{"compound": "monoclinic HfO2", "space_group": "P21/c", "system": "Ag on Hf's site, charge 0, spin 1/2, about C1 symmetry, nucleus: O with 3 Hf at 2.07 to 2.15 Å, 2.68 Å from the atom with the most spin", "method": "HSE06", "p-projected spin magnetization within the atom's PAW sphere [electrons]": 0.021}
{"compound": "InSb (space group F-43m) doped with 4.5×10²⁰ cm⁻³ Ge occupying 3.12% of the Sb sublattice", "system": "regular array of uncharged dopant atoms, r2SCAN+rVV10-optimized cell of the undoped host, spin-orbit effects omitted", "method": "r²SCAN", "remark": "the same calculation in HSE06 missed its lab check", "calculated band gap change of the undoped host at the same hole concentration in a jellium background [eV]": 0.004, "optical bandgap increase of the undoped host with as many holes in a homogeneous neutralizing background [eV]": 0.407, "hole optical effective mass (undoped host, same hole concentration, jellium background) [m_e]": 0.377, "unscreened plasma energy of the pristine host with as many holes and a uniform compensating background charge [eV]": 1.28}
{"compound": "4H-SiC", "system": "substitutional O impurity at the C site paired with a substitutional Sc impurity at the Si site (OC–ScSi), hk configuration, C(h) and Si(k) sites, total magnetic moment 1 μ_B for q = 0 and 0 μ_B for q = -1", "method": "HSE06", "remark": "such energies were too low in their lab check", "vertical optical ionization energy, electron to the conduction band, initial charge state -1 [eV]": 1.18, "vertical emission energy for radiative capture of a hole by the defect in charge state -1 [eV]": 1.96}
{"compound": "the reaction MoOBr* → MoBr* + O* on Si-terminated hexagonal MoSi2(10-11)", "method": "optB88-vdW//rev-vdW-DF2", "remark": "this method puts whole depositions too far uphill", "reaction energy at infinite separation of the adsorbed species [eV]": 0.09}
{"compound": "fourth transition state in the aqueous cleavage of the Si-N bond of Si(OSiH3)(NH2)2-NHSiH3 (a cluster model of silicon oxynitride) by HF with HCl", "system": "3 further explicit waters, etchant at 1 mol/L, its parts already together, associative path; at this point: Si-N breaks", "method": "B3LYP-D4/C-PCM", "interatomic distance r(Si-N) for the bond to the departing group [Å]": 2.979, "abs(ν_imag) [cm^-1]": 52}
{"compound": "diamond-cubic Ge", "space_group": "Fd-3m", "system": "N on Ge's site next to Sn on Ge's site, net spin 0 μB at charge +1 and 1 μB at charge 0", "method": "HSE06", "transition level ε(+/0) measured from the VBM [eV]": 0.35, "transition level ε(+/0) measured down from the CBM [eV]": 0.44}
{"compound": "amorphous SiO_x (x = 1.5) in a supercell of composition Si₄₄O₆₆", "system": "one HF molecule, at one cell's bottleneck, in a ring of 7 Si and 7 O atoms, centred 2.33 Å from the nearest atom of the undisturbed glass, closest contact H to O 1.53 Å", "method": "PBE0-D3(BJ) on r2SCAN+rVV10 geometries", "remark": "not checked against measurements; the glass is a bond-switching model", "Ea for permeation (highest transition state on the easiest route through the glass vs. the free gas) [eV]": 0.21, "Ea for diffusion (highest transition state on the easiest route through the glass vs. the most stable site) [eV]": 0.68}
{"compound": "amorphous In-Ga-Zn-O (In:Ga:Zn = 3:1:1)", "system": "In atom (with a share of the trapped electrons; neighbours O at 2.16, 2.18, 2.31 and 2.57 Å; nearest metal Zn at 2.68 Å; 2.62 Å from the defect) at an O vacancy holding one H (charge -1; as H on metal; the missing O was bonded to 2 In and 2 Zn; nearest metals Zn at 1.8 Å, Zn at 1.9 Å, In at 2.1 Å, In at 2.6 Å and Zn at 3.7 Å)", "method": "r²SCAN", "remark": "such values missed their lab check, which had only other elements; a learned potential made the glass; it may ionize in a larger cell; metals trap two of the electrons, and in HSE06 such forms are almost never as stable as charge +1", "C_Q (e²qQ/h) of ¹¹⁵In [MHz]": -275, "η (EFG)": 0.69}
{"compound": "CCHCHCHCHC* dissociation to CCHCHCHCC* + H* on N/Ir(111) with 3.9 N atoms/nm²", "system": "1.03 nm² surface supercell", "method": "optB88-vdW//rev-vdW-DF2", "remark": "the same calculation in rev-vdW-DF2 missed its lab check on clean surfaces' barriers", "reverse activation energy relative to the separately adsorbed products [eV]": 1.18, "difference in gas-referenced transition-state energy between the covered and clean surfaces (covered − clean) [eV]": 1.00}
{"compound": "amorphous oxide of In and Ga in the atomic ratio 1:2", "system": "In atom (with a share of the trapped electrons; neighbours O at 2.18, 2.20, 2.35 and 2.49 Å; nearest metal In at 2.78 Å; 4.08 Å from the defect) at interstitial H (charge -1; as a hydroxyl; nearest metals Ga at 2.3 Å, Ga at 2.5 Å, Ga at 2.5 Å, Ga at 2.6 Å and In at 3.0 Å)", "method": "HSE06 on r2SCAN geometries", "remark": "such values missed their lab check, which had only other elements; a learned potential made the glass; metals trap two of the electrons, and in HSE06 such forms are almost never as stable as charge +1; includes a lasting rearrangement of the glass", "C_Q (e²qQ/h) of ¹¹⁵In [MHz]": -368, "η (EFG)": 0.37}
{"compound": "hydroxylated α-Al₂O₃(0001) slab carrying 15.3 bridging OH groups per square nanometre", "system": "reaction O-H* + Si(OMe)4 → O-Si(OMe)3* + MeOH (first ligand exchange), 1.37 nm² surface cell", "method": "RPBE//r2SCAN+rVV10", "remark": "not checked against measurements", "energy of adsorption of the unreacted species (exothermic taken as negative) [eV]": 0.43, "net energy change from isolated reactants to isolated products [eV]": 0.56, "E_rxn at the preferred site among those considered (non-interacting reactants to non-interacting products) [eV]": 0.42, "reaction energy from isolated reactants to adsorbed products (before desorption) [eV]": 0.38, "desorption energy of the gaseous byproduct [eV]": 0.18}
{"compound": "Pt₃Ge₂", "space_group": "Cmcm, no. 63", "method": "HSE06", "remark": "not checked against measurements; the lattice has imaginary phonons at 295 K in one or more functionals", "ballistic-limit conductance per cross-sectional area, current crossing the (001) plane [×10¹⁵ S/m²]": 0.515, "ballistic-limit conductance per cross-sectional area, current crossing the (100) plane [×10¹⁵ S/m²]": 0.741, "ballistic-limit conductance per cross-sectional area, current crossing the (010) plane [×10¹⁵ S/m²]": 0.498, "ballistic-limit conductance per cross-sectional area, current crossing the (110) plane [×10¹⁵ S/m²]": 0.722, "ballistic-limit conductance per cross-sectional area, current crossing the (101) plane [×10¹⁵ S/m²]": 0.694, "ballistic-limit conductance per cross-sectional area, current crossing the (011) plane [×10¹⁵ S/m²]": 0.507}
{"compound": "a single Co adatom at a B step (with a triangular microfacet) of Au(111)", "method": "transition-state theory on r2SCAN+rVV10", "remark": "this method missed its lab check on barriers; only a scale, as the barrier is under 3 kT", "terrace hopping rate per path at 250 °C [s⁻¹]": 1.8e+11, "terrace hopping rate per path at 400 °C [s⁻¹]": 2.9e+11}
{"compound": "rs-ZnO with 4.17% Hf and 4.17% charge-compensating vacancies on the cation sites", "system": "fully relaxed Zn₄₄Hf₂O₄₈ supercell, one special quasi-random structure", "method": "r2SCAN+rVV10", "remark": "this method missed its lab check", "energy relative to the wurtzite-type (B4) structure [meV per formula unit]": 70.0}
{"compound": "quartz (SiO₂)", "space_group": "P3₂21, no. 154", "system": "substitutional Al impurity at the Si site paired with the Na interstitial (Al_Si–Naᵢ), charge -1, spin 1/2, about C1 symmetry, nucleus: O with 1 Si at 1.65 Å, 1 Al at 1.72 Å and 1 Na at 2.19 Å, 1.65 Å from the atom with the most spin", "method": "r2SCAN on HSE06 geometries", "remark": "this charge is never the stable one; in a test radical the isotropic part was over 25% off the all-electron value", "¹⁷O isotropic hyperfine coupling constant [MHz]": -28.1, "anisotropic part b of the ¹⁷O hyperfine interaction (A∥ = a_iso + 2b) [MHz]": -3.34}
{"compound": "wet-etch step in which HF(aq) with HCl(aq) cleaves the Si-Si bond of Si(SiH₃)(OH)₂-SiH₃ (cluster model of Si)", "system": "associative route in 1 M pre-associated etchant with 3 extra explicit solvent waters", "method": "DLPNO-CCSD(T)/CBS//B3LYP-D4 plus ωB97M-V/SMD solvation", "remark": "this method missed its lab check", "ΔG(separated reactants → reactant complex) at 25 °C [kJ/mol]": 11.7}
{"compound": "CH2CHCHC adsorbed on Si-terminated HfSi(210) (axes b < c < a)", "method": "r2SCAN+rVV10//rev-vdW-DF2", "remark": "the same calculation in rev-vdW-DF2 missed its lab check", "E_form using CH₄ gas and H₂ gas as references [eV]": 4.39}
{"compound": "Ta₂N", "space_group": "P-31m, no. 162", "system": "substitutional vanadium impurity at the Ta site", "method": "PBEsol on r2SCAN geometries", "remark": "not checked against measurements", "solution energy of V relative to bulk V and bulk Ta [eV]": 0.22}
{"compound": "AuAl₂", "space_group": "Fm-3m, no. 225", "system": "vacancy-mediated migration of Li, at an Al lattice site with a paired Al vacancy, rich limits bounded by the pure elements or by spontaneously forming vacancies, no competing compounds included", "method": "r²SCAN", "remark": "this method missed its lab check; diffusion in real samples may be far faster", "activation energy for diffusion including vacancy formation in the gold-rich limit [eV]": 2.21, "activation energy for diffusion including vacancy formation in the aluminum-rich limit [eV]": 2.94}
{"compound": "bare MgO(100)", "system": "ligand transfer O* + POCl3 → O-POCl2* + Cl*, which hands Cl to a top Mg atom (originally bonded to 5 O), 1.41 nm² cell", "method": "rev-vdW-DF2//r2SCAN+rVV10", "remark": "not checked against measurements", "ΔE_rxn (separated reactants → product) [eV]": -1.39}
{"compound": "N diffusion along the coincidence interface of Cu(111) with N-terminated wurtzite AlN(000-1)", "system": "13:9 heterointerface supercell, azimuthal angle 13.9°, misfit strain of -2.2% and -2.2% accommodated in AlN", "method": "PBEsol", "remark": "the same calculation in r2SCAN missed its lab check; an idealized interface; the cell's two interfaces act on each other across the thin layer", "energy of substitutional N relative to the lowest-energy N configuration there [eV]": 0.48, "energy of N in the interstitial position above its ground-state configuration there [eV]": 0.00}
{"compound": "polar orthorhombic (Pca21) ZrO2 with La on 3.12% of the cation sites and H on 1.56% of the anion sites", "system": "stress-free, one quasi-random Zr31LaO63H cell, single domain, axis 1 the long one and 3 along the polarization as counted from fluorite", "method": "LDA", "remark": "not checked against measurements", "stiffness matrix element C11 [GPa]": 387, "stiffness matrix element C22 [GPa]": 383, "stiffness matrix element C33 [GPa]": 363, "stiffness matrix element C23 [GPa]": 132, "stiffness matrix element C13 [GPa]": 125, "stiffness matrix element C12 [GPa]": 162}
{"compound": "reaction of GeClF₃ with HF to form GeF₄ and HCl in the gas phase", "method": "r2SCAN-D4//ωB97X-D3(BJ)", "remark": "the same calculation in ωB97M-V missed its lab check on activation energies", "singlet TS enthalpy relative to isolated reactants (T = 298 K) [kJ/mol]": 68.4}
{"compound": "amorphous oxide of Ga and Zn in the atomic ratio 1:2", "system": "O atom (bonded to 3 Ga; 2.99 Å from the defect) at an O vacancy holding one H (charge +1; as H on metal; the missing O was bonded to 1 Ga and 2 Zn; nearest metals Ga at 1.8 Å, Zn at 1.9 Å, Zn at 2.6 Å, Zn at 3.4 Å and Ga at 3.4 Å)", "method": "HSE06 on r2SCAN geometries", "remark": "such values missed their lab check; a learned potential made the glass", "C_Q(¹⁷O) [MHz]": 6.02}
{"compound": "non-crystalline InGaZnO₄", "system": "reaction In-O + NH3 → In-NH2 + H-O of one molecule with one In-O bond, at one 2.13 Å bond picked as typical, with the attacked In bonded to 5 O, and the leaving O to 1 Ga, 2 Zn and 1 In at angles of 110°, 114° and 116° to the bond, in the product", "method": "r2SCAN+rVV10", "remark": "a learned potential made the glass; other bonds change too", "distance between the attacked In and the leaving O [Å]": 3.54, "internuclear distance r between the attacked indium and the nitrogen of the attacking molecule [Å]": 2.20, "N–H distance (N from the molecule, H the transferred atom) [Å]": 1.92, "distance d(O–H) between the leaving and transferred atoms [Å]": 0.97}
{"compound": "wurtzite AlN", "space_group": "P63mc", "system": "Be on Al's site next to S on N's site, charge +1, spin 1/2, about Cs symmetry, nucleus: S with 1 Be at 2.04 Å and 3 Al at 2.21 to 2.30 Å, part of the defect, 3.11 Å from the atom with the most spin", "method": "r2SCAN on HSE06 geometries", "e²Qq/h of ³³S [MHz]": -2.51, "net unpaired spin inside the atomic Voronoi polyhedron [electrons]": 0.037}
{"compound": "interstitial oxygen in amorphous indium gallium zinc oxide (In:Ga:Zn = 4:2:3)", "system": "at a site where it rests at charge 0 as a peroxide ion, with O bonded to In at 2.14 Å, In at 2.25 Å, In at 2.34 Å, and O bonded to In at 2.15 Å", "method": "HSE06", "remark": "a learned potential made the glass; not checked against measurements, and a related check on crystals missed; the RPA puts such levels lower in energy; one site in one model; includes a lasting rearrangement of the glass", "transition level ε(0/2-) measured down from the CBM [eV]": 0.63}
{"compound": "amorphous In-Ga oxide (In:Ga = 1:5)", "system": "O atom (neighbours Ga at 1.85 Å (which has 4 O), Ga at 1.89 Å (4 O), In at 2.13 Å (5 O); 2.38 Å from the defect) at an O vacancy (charge +2; the missing O was bonded to 1 In and 2 Ga; nearest metals Ga at 1.9 Å, In at 2.2 Å, Ga at 2.3 Å, Ga at 3.2 Å and Ga at 3.3 Å)", "method": "r²SCAN", "remark": "not checked against measurements; a learned potential made the glass; without the cell's charged background, about 0.2 eV higher per unit of positive charge; with the core hole its sign may differ", "ΔEB(O 1s, initial state) with respect to the pristine-film O average [eV]": 0.60, "defect-induced initial-state shift in the O 1s binding energy of the same atom [eV]": 0.82}
{"compound": "zinc-blende SiGe", "system": "substitutional Ni impurity at the Si site (NiSi), an ordered alloy, charge +1, spin 1/2, about C3v symmetry, nucleus: Ge with 1 Ni at 2.34 Å and 3 Si at 2.39 to 2.43 Å, 2.34 Å from the atom with the most spin, mean of 3 alike", "method": "DD-PBE0 on HSE06 geometries", "remark": "sensitive to the k-mesh", "net unpaired spin inside the atomic Voronoi polyhedron [electrons]": 0.029}
{"compound": "bixbyite In₂O₃", "space_group": "Ia-3, no. 206", "system": "substitutional Mg impurity at the In site paired with the In vacancy (MgIn–VIn), on In bonded to 6 O at 2.18 Å on average and In bonded to 6 O at 2.19 Å on average, magnetization 4 μB per cell at charge +2 and 3 μB per cell at charge +1", "method": "DD-r2SCAN", "remark": "the same atoms are lower as another defect; from an extrapolated curve; such barriers missed their lab check, and real ones can be far lower", "classical electron trapping barrier from configuration-coordinate potential energy curves, defect charge +2 before capture [eV]": 0.39}
{"compound": "(CH₃)₃CNH₂* dissociation to CH₃C(CH₂)(CH₃)NH₂* + H* on PF₃/Ru(0001) with 2.9 PF₃ species/nm²", "system": "1.02 nm² surface supercell", "method": "rev-vdW-DF2", "remark": "this method missed its lab check on clean surfaces' barriers; any barrier to entering the layer is left out", "ETS − E(gas-phase reactant) [eV]": -0.96}
{"compound": "amorphous oxide of In and Zn in the atomic ratio 1:3", "system": "Zn atom (bonded to 3 O; to 4 O without the defect; 2.82 Å from the defect) at an O vacancy with one H 3.7 Å away (charge -1; as H on metal; the missing O was bonded to 4 Zn; the metals nearest to the vacant site are Zn at 1.3 Å, Zn at 1.7 Å, Zn at 1.7 Å, Zn at 2.8 Å and In at 3.3 Å)", "method": "LAK on r2SCAN geometries", "remark": "such values missed their lab check; a learned potential made the glass; it may ionize in a larger cell; metals trap two of the electrons, and in HSE06 such forms are almost never as stable as charge +1; includes a lasting rearrangement of the glass", "⁶⁷Zn quadrupolar coupling constant C_Q [MHz]": 53.8}